Task: estimate the DFT (r2SCAN) result for La substituting for Zr adjacent to C substituting for O (LaZr–CO) in ordered Hf₀.₅Zr₀.₅O₂ (Pc) (ferroelectric orthorhombic phase with alternating (001) planes of Hf and Zr, q = +1, at the O site neighboring 2 Hf at 2.13–2.25 Å and 2 Zr at 2.13–2.26 Å) (remark: such values missed their lab check, which had only other elements; the frozen core may make Hf's shifts 10 to 20% too large).
Answer: initial-state Hf 4f core-level binding energy shift relative to the pristine crystal for an atom 2.7 Å from the defect center -0.40 eV, initial-state Hf 4f core-level binding energy shift relative to the pristine crystal for an atom 2.8 Å from the defect center -0.16 eV and initial-state Hf 4f core-level binding energy shift relative to the pristine crystal for an atom 4.9 Å from the defect center 0.56 eV

Task: estimate the DFT (r2SCAN) result for interstitial W in monoclinic HfO2 (P21/c) (charge 0) (remark: such values missed their lab check, which had only other elements; the ground state's spin is unsure; the frozen core may make Hf's shifts 10 to 20% too large).
Answer: initial-state Hf 4f core-level binding energy shift relative to the pristine crystal for an atom 3.3 Å from the defect center 0.08 eV